Calculated properties

When a neutral Te atom on Si's site in clean Si(001)-(2×1) whose top two atomic layers are Ge (2.36 nm² cell) is calculated with r2SCAN+rVV10, the mean Te–host bond length at a layer-3 site between the dimer rows is 2.69 angstrom, the average Te–host bond length for Te in the sixth atomic layer is 2.64 angstrom and the mean host–Te bond length for substitutional Te in the ninth atomic layer is 2.66 angstrom.